Relaxed structures from a DFT study of interstitial H near the interface of Si3N4 on the polar faces of GaN

They can include metastable forms and reference structures, such as a clean host or a free molecule. Learned potentials proposed many of the starting structures, and made any amorphous part.

A periodic cell (Ga75H22N146Si50, net moment 1 μB), relaxed in r2SCAN:
293
Lattice="11.4786 0 0 -0.4415 11.4701 0 -0.2932 -0.2245 23.9293" pbc="T T T"
H 7.24 10.274 0.051
N 10.16 1.2 0.447
N 0.035 6.593 0.519
N 9.175 4.379 0.691
N 6.103 4.938 0.741
N 1.683 0.403 0.843
N 6.993 1.935 0.775
N 3.849 2.662 0.807
N 0.759 3.531 0.834
N 3.056 5.745 0.838
N 10.535 9.608 0.786
N 4.282 11.087 0.827
N 8.292 7.329 0.924
N 5.256 8.053 0.919
N 2.163 8.83 0.85
N 7.41 10.381 1.038
Ga 8.734 2.47 1.27
Ga 10.129 7.809 1.343
Ga 9.232 10.945 1.334
Ga 0.397 1.646 1.373
Ga 5.692 3.132 1.416
Ga 2.587 4.054 1.448
Ga 10.95 4.848 1.422
Ga 4.739 6.237 1.422
Ga 1.782 7.001 1.359
Ga 0.837 10.154 1.402
Ga 6.525 0.256 1.474
Ga 3.351 0.88 1.5
Ga 7.828 5.537 1.451
Ga 3.905 9.31 1.527
Ga 6.992 8.587 1.581
N 0.351 1.724 3.342
N 8.787 2.49 3.274
N 10.964 4.815 3.337
N 1.691 7.071 3.344
N 10.103 7.829 3.305
N 9.217 10.923 3.306
N 6.528 0.187 3.416
N 3.464 0.937 3.429
N 5.649 3.242 3.365
N 2.57 3.983 3.391
N 7.864 5.534 3.37
N 4.808 6.3 3.385
N 3.906 9.351 3.435
N 0.81 10.109 3.371
N 6.997 8.599 3.478
Ga 1.67 0.434 4.009
Ga 10.085 1.224 4
Ga 7.009 1.985 3.979
Ga 3.896 2.725 4.04
Ga 0.801 3.495 3.999
Ga 9.205 4.256 3.983
Ga 6.097 5.015 4.024
Ga 3.017 5.789 3.986
Ga -0.055 6.587 4.014
Ga 8.35 7.319 4.018
Ga 2.114 8.844 4.03
Ga 10.525 9.629 3.984
Ga 7.454 10.415 4.02
Ga 5.225 8.067 4.07
Ga 4.34 11.146 4.075
N 7.004 1.986 5.942
N 9.212 4.273 5.934
N 3.018 5.8 5.949
N 10.526 9.643 5.942
N 1.684 0.454 5.974
N 10.089 1.222 5.961
N 3.9 2.742 5.987
N 0.808 3.507 5.954
N 6.112 5.029 5.964
N -0.068 6.579 5.96
N 8.342 7.339 5.957
N 5.224 8.092 6
N 2.126 8.871 5.976
N 7.451 10.412 5.968
N 4.34 11.159 6.013
Ga 6.559 0.208 6.609
Ga 3.442 0.965 6.631
Ga 0.375 1.731 6.63
Ga 8.762 2.493 6.592
Ga 5.671 3.244 6.601
Ga 2.572 4.022 6.605
Ga 10.977 4.788 6.591
Ga 7.883 5.552 6.565
Ga 4.78 6.298 6.603
Ga 1.707 7.083 6.596
Ga 10.101 7.873 6.603
Ga 7.004 8.621 6.579
Ga 3.89 9.368 6.618
Ga 0.805 10.147 6.63
Ga 9.215 10.91 6.614
N 8.757 2.508 8.547
N 10.99 4.802 8.546
N 7.879 5.578 8.503
N 1.713 7.099 8.539
N 6.998 8.636 8.523
N 6.547 0.204 8.571
N 3.443 0.978 8.591
N 0.388 1.737 8.605
N 5.666 3.248 8.553
N 2.574 4.028 8.565
N 4.786 6.303 8.55
N 10.107 7.913 8.554
N 3.889 9.369 8.559
N 0.818 10.16 8.605
N 9.216 10.919 8.576
Ga 9.202 4.314 9.128
Ga -0.057 6.613 9.141
Ga 8.334 7.365 9.125
Ga 5.236 8.1 9.137
Ga 10.085 1.237 9.198
Ga 6.992 1.989 9.194
Ga 3.897 2.765 9.215
Ga 0.827 3.525 9.241
Ga 6.13 5.033 9.152
Ga 3.01 5.813 9.192
Ga 2.132 8.868 9.227
Ga 7.447 10.406 9.184
Ga 4.319 11.152 9.175
Ga 1.703 0.455 9.291
Ga 10.546 9.687 9.286
N 8.345 7.399 11.045
N 10.065 1.261 11.141
N 9.193 4.366 11.056
N 6.144 5.017 11.102
N 3.005 5.823 11.138
N -0.06 6.656 11.066
N 5.252 8.083 11.077
N 4.282 11.115 11.123
N 6.993 1.978 11.168
N 3.9 2.782 11.183
N 0.821 3.546 11.242
N 2.148 8.85 11.19
N 7.44 10.411 11.153
N 1.727 0.453 11.303
N 10.561 9.76 11.327
Ga 10.956 4.889 11.647
Ga 6.492 0.164 11.71
Ga 8.775 2.587 11.691
Ga 7.869 5.65 11.719
Ga 4.799 6.29 11.672
Ga 10.091 7.92 11.738
Ga 7.005 8.614 11.707
Ga 3.509 0.992 11.828
Ga 5.679 3.257 11.77
Ga 1.677 7.067 11.816
Ga 3.93 9.304 11.753
Ga 0.344 1.735 11.86
Ga 2.591 4.077 11.902
Ga 9.135 11.015 11.861
Ga 0.93 10.119 12.017
H 0.178 1.561 13.4
N 6.106 -0.049 13.54
H 4.011 1.238 13.502
N 8.956 2.981 13.544
N 10.787 5.227 13.587
N 8.074 5.811 13.646
N 5.007 6.169 13.565
N 9.995 7.847 13.645
N 6.99 8.333 13.61
N 1.405 7.133 13.747
N 5.58 3.219 13.84
N 2.929 4.318 13.778
N 4.053 8.709 13.762
N 9.013 0.02 13.95
H -0.019 4.56 13.992
N 1.579 9.816 13.982
H 6.546 3.46 14.084
Si 9.145 4.602 14.077
H 4.245 9.655 14.125
Si 8.397 7.455 14.166
Si 5.497 7.658 14.189
Si 4.537 4.72 14.287
Si -0.219 6.857 14.262
H 0.441 2.681 14.419
Si 5.496 1.325 14.457
Si 2.385 8.335 14.494
H 9.315 10.99 14.483
Si 6.946 11.209 14.631
Si 8.817 1.736 14.687
N 0.554 3.401 15.142
N 7.216 1.414 15.229
Si 2.172 3.928 15.247
Si 0.891 10.588 15.265
N 1.514 0.804 15.485
N 9.2 4.345 15.746
N 10.666 10.646 15.684
N 3.381 2.754 15.806
N 4.642 0.486 15.897
N 10.075 1.845 15.91
N 5.694 7.693 15.906
N 8.463 7.901 15.886
N 4.657 4.931 16.009
N -0.38 6.806 16.015
N 6.596 10.249 15.994
Si 3.019 1.187 16.228
Si 10.611 3.467 16.151
N 2.791 8.005 16.197
Si -0.114 0.812 16.259
H 9.063 5.141 16.355
N 1.943 5.225 16.435
Si 7.026 8.636 16.468
H 6.605 2.236 16.709
Si 4.606 3.424 16.819
Si 9.821 7.613 16.898
Si 4.372 7.925 16.905
N 1.276 10.017 16.915
Si 5.205 10.889 16.893
Si 3.446 5.402 17.199
Si 0.487 5.751 17.151
Si -0.372 10.213 17.309
N 5.971 2.647 17.429
N 4.215 9.585 17.505
N 11.071 4.204 17.598
Si 2.489 9.146 17.626
H 6.859 6.056 17.783
N 2.605 1.301 17.879
N -0.131 0.337 17.994
N 10.293 8.935 17.956
N 9.443 6.454 18.086
N 4.089 6.681 18.121
H 1.941 0.629 18.239
N 3.628 3.959 18.161
N 6.996 8.825 18.185
N 6.612 0.187 18.317
H 8.958 2.134 18.331
N 0.617 6.739 18.584
Si 7.962 6.033 18.757
Si 6.07 1.757 18.88
Si 2.848 2.645 18.87
Si 10.079 3.893 19.04
Si 7.294 10.408 18.974
N 9.649 2.212 19.078
N 8.419 4.497 19.349
H 4.799 10.828 19.282
Si 10.368 0.702 19.405
Si 10.598 6.487 19.399
N 2.108 8.802 19.383
N 8.95 10.713 19.477
Si 10.075 9.296 19.652
N 4.282 1.985 19.769
Si 4.283 6.183 19.828
Si 6.476 8.14 19.762
Si 1.61 7.219 19.94
N 1.615 2.977 20.034
N 11.022 4.913 20.057
N 4.199 10.691 20.069
N 5.445 4.84 20.159
N 7.482 6.844 20.223
N 6.606 2.557 20.293
N 2.583 5.805 20.258
N 9.887 7.755 20.328
N 4.884 7.772 20.378
N 6.676 9.715 20.384
N 2.195 0.272 20.512
Si 7.178 4.177 20.456
Si 1.227 4.601 20.62
N -0.057 9.882 20.611
Si 1.696 9.997 20.648
Si 3.868 0.556 20.709
Si 5.026 3.254 20.716
N 11.004 0.958 21.091
Si 1.182 1.539 21.06
Si 4.494 9.328 21.098
H -0.405 10.705 21.118
N 0.698 7.292 21.528
Si 8.688 7.328 21.482
H 0.163 8.16 21.51
N 2.933 9.642 21.962
Si 7.198 10 21.978
N 8.333 0.202 22.206
N 7.35 4.34 22.194
N 4.516 3.496 22.324
N 0.806 4.759 22.315
N 9.562 5.967 22.332
N 4.133 0.841 22.381
N 8.16 8.654 22.372
Si 9.788 1.21 22.524
N 10.105 2.993 22.522
H 5.349 6.033 22.532
N 5.429 9.923 22.503
N 1.678 2.211 22.563
Si -0.148 6.171 22.639
H 7.575 0.74 22.652
Si 8.968 4.364 22.859
Si 5.741 4.671 22.932
Si 3.43 2.288 23.029
Si 0.382 3.292 23.047
Si 3.979 10.73 23.033
H 10.185 9.38 23.694
H 7.936 7.297 23.846
H 5.007 7.913 23.832
H 1.958 8.644 23.758

A periodic cell (Ga75H22N146Si50, charge +1), relaxed in r2SCAN:
293
Lattice="11.4786 0 0 -0.4415 11.4701 0 -0.2932 -0.2245 23.9293" pbc="T T T"
H 7.248 10.273 0.055
N 10.16 1.2 0.454
N 0.033 6.588 0.527
N 9.178 4.375 0.696
N 6.104 4.935 0.743
N 6.998 1.931 0.784
N 3.855 2.654 0.806
N 0.763 3.528 0.837
N 3.057 5.741 0.845
N 10.537 9.606 0.79
N 4.284 11.085 0.833
N 1.684 0.401 0.85
N 8.295 7.325 0.929
N 5.258 8.052 0.923
N 2.164 8.826 0.855
N 7.413 10.379 1.042
Ga 8.737 2.47 1.268
Ga 10.13 7.807 1.343
Ga 9.233 10.942 1.334
Ga 0.401 1.645 1.374
Ga 5.694 3.13 1.413
Ga 2.592 4.048 1.445
Ga 10.954 4.844 1.421
Ga 7.829 5.533 1.45
Ga 4.741 6.235 1.42
Ga 1.784 6.998 1.359
Ga 0.84 10.15 1.403
Ga 6.526 0.252 1.473
Ga 3.353 0.877 1.502
Ga 3.906 9.307 1.529
Ga 6.995 8.584 1.581
N 0.353 1.722 3.344
N 8.792 2.486 3.274
N 10.967 4.813 3.337
N 1.692 7.068 3.346
N 10.105 7.827 3.307
N 9.22 10.92 3.308
N 6.53 0.183 3.417
N 3.466 0.934 3.432
N 5.651 3.239 3.366
N 2.573 3.979 3.391
N 7.867 5.529 3.371
N 4.811 6.297 3.385
N 3.908 9.348 3.438
N 0.812 10.106 3.374
N 7.001 8.595 3.48
Ga 1.673 0.431 4.008
Ga 10.089 1.221 4.001
Ga 7.011 1.982 3.974
Ga 3.899 2.722 4.039
Ga 0.805 3.492 3.997
Ga 9.208 4.253 3.98
Ga 6.098 5.012 4.021
Ga 3.02 5.786 3.982
Ga -0.052 6.585 4.014
Ga 8.352 7.315 4.016
Ga 2.116 8.841 4.03
Ga 10.528 9.626 3.983
Ga 7.455 10.412 4.018
Ga 5.227 8.063 4.069
Ga 4.342 11.143 4.074
N 7.006 1.984 5.939
N 9.213 4.27 5.931
N 3.019 5.798 5.946
N 10.527 9.641 5.941
N 1.684 0.451 5.974
N 10.092 1.219 5.962
N 3.901 2.74 5.985
N 0.809 3.505 5.952
N 6.113 5.027 5.961
N -0.068 6.577 5.96
N 8.344 7.337 5.956
N 5.225 8.089 5.999
N 2.126 8.869 5.977
N 7.453 10.41 5.966
N 4.341 11.156 6.013
Ga 6.56 0.205 6.605
Ga 3.443 0.963 6.628
Ga 0.378 1.729 6.629
Ga 8.763 2.491 6.589
Ga 5.672 3.241 6.597
Ga 2.573 4.021 6.601
Ga 10.978 4.785 6.588
Ga 7.884 5.549 6.562
Ga 4.781 6.294 6.599
Ga 1.709 7.08 6.593
Ga 10.102 7.871 6.602
Ga 7.005 8.618 6.576
Ga 3.891 9.365 6.615
Ga 0.806 10.145 6.629
Ga 9.216 10.907 6.613
N 8.759 2.505 8.542
N 5.667 3.245 8.548
N 10.991 4.798 8.542
N 7.88 5.575 8.498
N 4.787 6.298 8.546
N 1.714 7.097 8.535
N 6.999 8.633 8.519
N 6.548 0.201 8.566
N 3.445 0.975 8.585
N 0.39 1.734 8.604
N 2.574 4.026 8.56
N 10.108 7.911 8.553
N 3.889 9.365 8.555
N 0.817 10.158 8.603
N 9.217 10.916 8.573
Ga 9.203 4.312 9.126
Ga 6.131 5.029 9.149
Ga -0.056 6.609 9.139
Ga 8.335 7.363 9.122
Ga 5.236 8.095 9.133
Ga 10.086 1.235 9.195
Ga 6.994 1.987 9.188
Ga 3.896 2.762 9.211
Ga 0.828 3.523 9.238
Ga 3.01 5.811 9.19
Ga 2.133 8.865 9.224
Ga 7.447 10.403 9.182
Ga 4.319 11.149 9.172
Ga 1.707 0.452 9.29
Ga 10.546 9.685 9.284
N 8.345 7.398 11.04
N 10.066 1.26 11.136
N 9.193 4.364 11.051
N 6.143 5.011 11.099
N 3.004 5.823 11.133
N -0.061 6.655 11.062
N 5.25 8.079 11.071
N 7.438 10.409 11.15
N 4.281 11.112 11.115
N 6.993 1.977 11.16
N 3.897 2.78 11.173
N 0.82 3.545 11.236
N 2.146 8.849 11.184
N 1.729 0.449 11.292
N 10.559 9.759 11.322
Ga 10.955 4.888 11.648
Ga 6.489 0.164 11.703
Ga 8.776 2.586 11.688
Ga 7.869 5.648 11.717
Ga 4.798 6.286 11.671
Ga 10.089 7.916 11.738
Ga 7.003 8.61 11.704
Ga 3.93 9.301 11.747
Ga 3.51 0.99 11.837
Ga 5.674 3.25 11.76
Ga 1.675 7.066 11.815
Ga 0.348 1.733 11.856
Ga 2.592 4.076 11.899
Ga 9.131 11.016 11.859
Ga 0.929 10.117 12.013
H 0.194 1.546 13.393
N 6.107 -0.028 13.534
H 3.93 1.196 13.456
N 8.955 2.981 13.539
N 10.786 5.227 13.584
N 8.072 5.811 13.641
N 5.01 6.162 13.563
N 9.992 7.849 13.643
N 6.986 8.334 13.606
N 1.401 7.136 13.743
N 5.571 3.192 13.843
N 2.925 4.32 13.773
N 4.05 8.71 13.752
N 9.021 0.014 13.932
H -0.022 4.56 13.993
N 1.568 9.821 13.971
H 6.538 3.443 14.078
Si 9.143 4.602 14.076
H 4.243 9.654 14.12
Si 8.394 7.455 14.165
Si 5.493 7.656 14.187
Si 4.529 4.718 14.291
Si -0.222 6.859 14.263
H 0.441 2.681 14.422
Si 5.546 1.34 14.482
Si 2.381 8.34 14.487
H 9.321 10.986 14.476
Si 6.955 11.199 14.618
Si 8.829 1.735 14.681
N 0.549 3.405 15.139
N 7.234 1.408 15.23
Si 2.166 3.934 15.246
Si 0.879 10.59 15.259
N 1.512 0.804 15.486
N 9.197 4.345 15.744
N 10.655 10.652 15.68
N 3.375 2.761 15.804
N 4.654 0.505 15.882
N 10.078 1.847 15.905
N 5.686 7.701 15.903
N 8.457 7.897 15.885
N 4.655 4.932 16.01
N -0.386 6.807 16.013
N 6.599 10.248 15.983
Si 3.019 1.193 16.22
Si 10.608 3.47 16.152
N 2.795 8.019 16.19
Si -0.115 0.815 16.264
H 9.052 5.138 16.355
N 1.94 5.235 16.429
Si 7.023 8.635 16.47
H 6.612 2.259 16.737
Si 4.599 3.427 16.826
Si 9.814 7.61 16.9
Si 4.371 7.934 16.91
N 1.259 10.008 16.905
Si 5.222 10.908 16.887
Si 3.441 5.407 17.199
Si 0.483 5.754 17.152
Si -0.388 10.212 17.305
N 5.959 2.649 17.444
N 4.204 9.61 17.505
N 11.07 4.205 17.598
Si 2.471 9.143 17.616
H 6.854 6.053 17.787
N 2.616 1.291 17.877
N -0.132 0.337 17.997
N 10.281 8.935 17.956
N 9.438 6.451 18.088
N 4.084 6.687 18.121
H 1.934 0.629 18.224
N 3.615 3.963 18.162
N 6.979 8.828 18.183
N 6.618 0.191 18.304
H 8.923 2.138 18.381
N 0.613 6.743 18.584
Si 7.958 6.029 18.761
Si 6.056 1.738 18.889
Si 2.841 2.642 18.869
Si 10.078 3.893 19.042
Si 7.278 10.413 18.979
N 9.652 2.213 19.09
H 4.429 10.561 19.107
N 8.416 4.492 19.35
Si 10.363 0.698 19.409
Si 10.594 6.489 19.4
N 2.112 8.803 19.382
N 8.943 10.713 19.478
Si 10.07 9.297 19.654
N 4.274 1.988 19.769
Si 4.28 6.18 19.829
Si 6.474 8.14 19.765
Si 1.607 7.218 19.941
N 1.607 2.972 20.034
N 11.02 4.916 20.059
N 4.198 10.675 20.078
N 5.443 4.836 20.161
N 7.479 6.842 20.226
N 6.601 2.546 20.298
N 2.58 5.803 20.257
N 9.883 7.755 20.331
N 4.88 7.769 20.381
N 6.687 9.707 20.39
N 2.194 0.271 20.511
Si 7.178 4.165 20.456
Si 1.224 4.599 20.619
N -0.055 9.878 20.61
Si 3.871 0.55 20.695
Si 5.024 3.25 20.717
Si 1.702 9.996 20.654
N 11.001 0.95 21.105
Si 1.181 1.534 21.064
Si 4.482 9.313 21.117
H -0.404 10.698 21.121
N 0.694 7.291 21.531
Si 8.684 7.326 21.484
H 0.159 8.16 21.511
N 2.924 9.621 21.994
Si 7.2 9.993 21.981
N 8.336 0.197 22.214
N 7.351 4.332 22.196
N 4.517 3.49 22.328
N 0.807 4.757 22.317
N 9.562 5.964 22.337
N 4.139 0.828 22.37
N 8.158 8.647 22.387
Si 9.784 1.212 22.521
N 10.107 2.99 22.529
H 5.349 6.03 22.536
N 5.427 9.922 22.505
H 7.573 0.736 22.65
N 1.681 2.206 22.566
Si -0.15 6.168 22.638
Si 8.97 4.361 22.86
Si 5.742 4.667 22.931
Si 3.435 2.278 23.025
Si 0.386 3.29 23.048
Si 3.975 10.723 23.039
H 10.184 9.374 23.698
H 5.009 7.914 23.836
H 1.965 8.646 23.763
H 7.94 7.298 23.851

A periodic cell (Ga75H22N146Si50, charge +1), relaxed in r2SCAN:
293
Lattice="11.4786 0 0 -0.4415 11.4701 0 -0.2932 -0.2245 23.9293" pbc="T T T"
H 7.247 10.278 0.058
N 10.161 1.205 0.457
N 0.035 6.594 0.532
N 9.178 4.381 0.701
N 6.105 4.942 0.748
N 6.998 1.938 0.788
N 3.854 2.664 0.815
N 0.763 3.534 0.842
N 10.538 9.612 0.793
N 4.286 11.09 0.833
N 1.685 0.406 0.854
N 3.057 5.747 0.85
N 8.296 7.331 0.932
N 5.26 8.056 0.926
N 2.166 8.832 0.857
N 7.414 10.385 1.045
Ga 8.738 2.476 1.272
Ga 10.131 7.813 1.347
Ga 9.234 10.947 1.337
Ga 0.402 1.651 1.378
Ga 5.695 3.136 1.419
Ga 10.955 4.85 1.427
Ga 4.742 6.241 1.425
Ga 1.785 7.004 1.364
Ga 0.841 10.156 1.406
Ga 6.527 0.257 1.476
Ga 3.355 0.882 1.504
Ga 2.591 4.055 1.453
Ga 7.83 5.539 1.455
Ga 3.908 9.313 1.531
Ga 6.996 8.59 1.584
N 0.354 1.727 3.348
N 8.794 2.49 3.278
N 10.968 4.818 3.342
N 10.107 7.832 3.31
N 9.221 10.925 3.311
N 6.531 0.188 3.421
N 3.468 0.939 3.435
N 5.653 3.244 3.371
N 2.574 3.985 3.398
N 7.868 5.534 3.375
N 4.812 6.302 3.39
N 1.694 7.074 3.351
N 3.909 9.353 3.441
N 0.813 10.111 3.377
N 7.002 8.6 3.483
Ga 1.674 0.436 4.011
Ga 10.091 1.225 4.005
Ga 7.012 1.986 3.978
Ga 3.9 2.727 4.043
Ga 0.805 3.497 4.002
Ga 9.209 4.258 3.985
Ga 6.099 5.017 4.026
Ga 3.021 5.791 3.987
Ga -0.051 6.59 4.019
Ga 8.353 7.32 4.02
Ga 2.117 8.846 4.034
Ga 10.53 9.631 3.986
Ga 7.457 10.416 4.021
Ga 5.229 8.068 4.072
Ga 4.343 11.147 4.077
N 7.008 1.987 5.943
N 9.215 4.273 5.935
N 10.529 9.645 5.945
N 1.686 0.455 5.978
N 10.093 1.223 5.966
N 3.902 2.743 5.99
N 0.81 3.508 5.957
N 6.115 5.03 5.966
N 3.02 5.802 5.951
N -0.066 6.581 5.965
N 8.346 7.341 5.96
N 5.226 8.093 6.003
N 2.128 8.873 5.981
N 7.455 10.414 5.97
N 4.343 11.16 6.016
Ga 6.561 0.208 6.609
Ga 3.445 0.966 6.633
Ga 0.38 1.732 6.633
Ga 8.765 2.494 6.594
Ga 5.674 3.245 6.601
Ga 2.575 4.024 6.606
Ga 10.98 4.789 6.592
Ga 7.885 5.553 6.566
Ga 4.783 6.298 6.604
Ga 1.71 7.084 6.598
Ga 10.103 7.875 6.606
Ga 7.007 8.622 6.58
Ga 3.893 9.369 6.62
Ga 0.808 10.149 6.633
Ga 9.218 10.91 6.617
N 8.761 2.508 8.546
N 10.993 4.801 8.546
N 7.883 5.577 8.502
N 1.716 7.1 8.539
N 7.001 8.636 8.523
N 6.55 0.204 8.57
N 3.447 0.978 8.59
N 0.392 1.736 8.608
N 5.669 3.247 8.552
N 2.576 4.029 8.564
N 4.789 6.301 8.551
N 10.11 7.914 8.556
N 3.891 9.368 8.559
N 0.82 10.16 8.607
N 9.22 10.919 8.577
Ga 9.205 4.314 9.13
Ga -0.054 6.612 9.143
Ga 8.337 7.365 9.126
Ga 5.238 8.098 9.137
Ga 10.088 1.238 9.199
Ga 6.996 1.989 9.193
Ga 3.899 2.764 9.215
Ga 0.83 3.526 9.242
Ga 6.133 5.031 9.153
Ga 3.012 5.813 9.193
Ga 2.135 8.868 9.228
Ga 7.449 10.405 9.186
Ga 4.321 11.151 9.177
Ga 1.71 0.454 9.295
Ga 10.548 9.688 9.289
N 8.347 7.399 11.044
N 10.068 1.261 11.141
N 9.195 4.365 11.055
N 6.146 5.013 11.103
N 3.006 5.824 11.137
N -0.059 6.656 11.065
N 5.253 8.081 11.075
N 4.283 11.114 11.12
N 6.995 1.978 11.165
N 3.899 2.782 11.177
N 0.822 3.546 11.24
N 2.148 8.85 11.188
N 7.44 10.412 11.154
N 1.732 0.451 11.297
N 10.562 9.761 11.326
Ga 6.491 0.166 11.709
Ga 8.778 2.587 11.693
Ga 10.957 4.889 11.652
Ga 7.871 5.649 11.721
Ga 4.801 6.288 11.674
Ga 10.092 7.918 11.742
Ga 7.005 8.612 11.708
Ga 3.513 0.992 11.842
Ga 5.677 3.251 11.765
Ga 1.678 7.068 11.818
Ga 3.932 9.302 11.753
Ga 0.35 1.734 11.86
Ga 2.594 4.078 11.903
Ga 9.134 11.017 11.863
Ga 0.933 10.118 12.018
H 0.195 1.547 13.397
N 6.11 -0.026 13.541
H 3.931 1.198 13.462
N 8.958 2.981 13.543
N 10.789 5.227 13.587
N 8.075 5.811 13.645
N 5.014 6.162 13.565
N 9.996 7.849 13.646
N 6.99 8.335 13.609
N 1.404 7.136 13.745
N 5.573 3.193 13.848
N 2.928 4.321 13.777
N 4.054 8.709 13.756
N 9.023 0.014 13.94
H -0.019 4.561 13.996
N 1.574 9.821 13.976
H 6.541 3.443 14.082
Si 9.146 4.603 14.08
H 4.247 9.653 14.125
Si 8.398 7.456 14.168
Si 5.498 7.656 14.191
Si 4.531 4.719 14.294
Si -0.218 6.859 14.265
H 0.444 2.681 14.425
Si 5.548 1.341 14.489
Si 2.384 8.338 14.493
H 9.323 10.986 14.482
Si 6.956 11.201 14.626
Si 8.832 1.735 14.687
N 0.553 3.405 15.143
N 7.237 1.41 15.238
Si 2.17 3.933 15.25
Si 0.889 10.592 15.264
N 1.516 0.807 15.488
N 9.2 4.344 15.748
N 10.664 10.652 15.686
N 3.381 2.761 15.808
N 4.655 0.505 15.889
N 10.082 1.847 15.911
N 5.694 7.697 15.906
N 8.462 7.901 15.887
N 4.657 4.934 16.013
N -0.381 6.808 16.016
N 6.6 10.25 15.992
Si 3.022 1.195 16.227
Si 10.612 3.471 16.156
N 2.792 8.012 16.193
Si -0.109 0.815 16.268
H 9.057 5.138 16.358
N 1.943 5.231 16.435
Si 7.027 8.635 16.472
H 6.618 2.259 16.732
Si 4.604 3.431 16.828
Si 9.82 7.613 16.902
Si 4.371 7.931 16.905
N 1.273 10.016 16.912
Si 5.212 10.896 16.893
Si 3.444 5.408 17.203
Si 0.486 5.755 17.156
Si -0.374 10.213 17.311
N 5.97 2.657 17.441
N 4.213 9.596 17.499
N 11.072 4.206 17.603
Si 2.487 9.151 17.627
H 6.858 6.057 17.79
N 2.615 1.301 17.88
N -0.128 0.338 18.002
N 10.291 8.937 17.959
N 9.442 6.455 18.09
N 4.087 6.688 18.123
H 1.954 0.625 18.239
N 3.623 3.964 18.166
N 6.994 8.829 18.187
N 6.613 0.192 18.317
H 8.956 2.135 18.348
N 0.617 6.742 18.588
Si 7.962 6.033 18.763
Si 6.068 1.759 18.889
Si 2.847 2.646 18.875
Si 10.081 3.895 19.047
Si 7.294 10.41 18.979
N 9.654 2.214 19.089
H 4.785 10.82 19.276
Si 10.369 0.701 19.413
N 8.421 4.498 19.356
Si 10.598 6.489 19.402
N 2.109 8.806 19.386
N 8.95 10.714 19.483
Si 10.076 9.297 19.656
N 4.283 1.989 19.775
Si 4.283 6.186 19.832
Si 6.476 8.142 19.766
Si 1.61 7.222 19.944
N 1.615 2.977 20.042
N 11.023 4.916 20.064
N 4.199 10.693 20.076
N 5.446 4.843 20.167
N 7.483 6.847 20.228
N 6.607 2.558 20.303
N 2.583 5.808 20.263
N 9.888 7.756 20.333
N 4.884 7.774 20.383
N 6.677 9.717 20.389
N 2.195 0.276 20.518
Si 7.18 4.178 20.463
Si 1.228 4.604 20.624
N -0.056 9.884 20.615
Si 3.869 0.559 20.715
Si 5.027 3.257 20.724
Si 1.698 10 20.651
N 11.003 0.957 21.108
Si 1.183 1.54 21.07
Si 4.495 9.329 21.104
H -0.405 10.702 21.127
N 0.698 7.297 21.537
Si 8.688 7.331 21.486
H 0.161 8.164 21.516
N 2.935 9.644 21.97
Si 7.2 10 21.982
N 8.337 0.204 22.215
N 7.352 4.342 22.202
N 4.518 3.499 22.333
N 0.809 4.763 22.322
N 9.564 5.97 22.342
N 4.135 0.843 22.387
N 8.162 8.655 22.381
Si 9.785 1.218 22.525
N 10.107 2.997 22.533
H 5.352 6.04 22.542
N 5.432 9.925 22.51
N 1.68 2.214 22.574
Si -0.147 6.173 22.643
H 7.575 0.742 22.652
Si 8.97 4.368 22.865
Si 5.742 4.676 22.936
Si 3.434 2.291 23.035
Si 3.981 10.732 23.037
Si 0.386 3.297 23.054
H 10.186 9.38 23.702
H 5.011 7.918 23.839
H 1.962 8.647 23.764
H 7.941 7.3 23.854
